DFT results

alpha-tin(II) oxide, uniaxial [110] strain of +2.4%, laterally clamped by HSE06+D3(BJ) → calculated smallest direct gap 2.393 eV, energy relative to the unstrained cell 5.874 meV/atom, uniaxial stress, positive in tension 4.694 GPa; vs measured: unstrained SnO (P4/nmm): smallest direct gap = 2.5 eV
Zr2I5Br (Amm2) by r2SCAN+D3(BJ) → calculated smallest direct gap 0.347 eV
tungstia (WO₃) (No. 182), constrained to the TeO₃ lattice by r2SCAN meta-GGA → calculated smallest direct gap 2.101 eV; vs measured: unstrained WO3 (P21/c): smallest direct gap = 3.5 eV (direct optical gap, photoelectrochemical)
GeSc2S2Te2 (Imm2), +0.75% uniaxial strain along [010] by PBE0 → calculated smallest direct gap 1.373 eV
Cs₃RhClF₅ (No. 8) by HSE06 hybrid DFT → calculated smallest direct gap 4.297 eV
AgCu₂AsSe₄ (No. 121), constrained to the AgCu₂SbSe₄ lattice by HSE06 hybrid DFT (remark: doubtful) → calculated smallest direct gap 0.510 eV
copper aluminium disulphide (CuAlS₂) (No. 194) by M06-2X → calculated smallest direct gap 5.137 eV, median energy of the optical transitions 9.963 eV; vs measured: CuAlS2 (chalcopyrite, I-42d): band gap = 3.5 eV (direct)
C₄SO₇ (No. 146) by BEEF-vdW → calculated smallest direct gap 2.535 eV
ZnCdVN₃ (No. 8), constrained to the ZnCdTaN₃ lattice by HSE06 hybrid DFT → calculated smallest direct gap 2.513 eV, median energy of the optical transitions 5.471 eV
silver thioaluminate (AgAlS₂) (No. 33) by DD-RSH-CAM → calculated smallest direct gap 4.043 eV; vs measured: AgAlS2 (chalcopyrite, I-42d): band gap = 3.13 eV
TlMgSbBr₆ (No. 149) by DD-r2SCANH → calculated smallest direct gap 4.102 eV
CdZn₃Se₃Te (No. 44) by HSE06 hybrid DFT → calculated smallest direct gap 1.467 eV
Na₄TeO₅ (No. 79), (110) biaxial strain, ε = +0.5% by HLE16 → calculated smallest direct gap 2.641 eV
BaGa₂Se₄ (No. 66), biaxially strained by +2.25% in the (010) plane, cell otherwise fixed by SCAN → calculated smallest direct gap 2.378 eV
lead(II) oxalate (PbC₂O₄) (No. 15) by r2SCAN+rVV10 → calculated smallest direct gap 3.178 eV
Ga2SeSTe (Cc), +3% shear strain between [010] and [001] by B1WC → calculated smallest direct gap 2.775 eV, median energy of the optical transitions 5.955 eV
scandium(III) iodide (ScI₃) (No. 176) by r2SCAN+SOC → calculated smallest direct gap 1.770 eV
Ta3N5 (Cmcm) by TASK → calculated smallest direct gap 2.197 eV
YGaN₂ (No. 12) by r2SCAN meta-GGA → calculated smallest direct gap 2.212 eV
SrGe₂I₆ (No. 12) by r2SCAN+rVV10 → calculated smallest direct gap 2.625 eV
Ga₅AlP₄Sb₂ (No. 25) by GW (G0W0@r2SCAN) → calculated smallest direct gap 1.191 eV
GeN (No. 58) by r2SCAN meta-GGA → calculated smallest direct gap 1.300 eV
Ag₂MgGeS₄ (No. 121) by B1WC → calculated smallest direct gap 2.417 eV
C14H10 (P21), at 1 GPa by HSE06+D3 → calculated smallest direct gap 3.582 eV